Formula; Space group; System; Theory; ΔEf [eV]
YLa6S8; I4/mmm; neutral Y_La center, 30-atom cell, μi = μi(pure element); r²SCAN; 0.39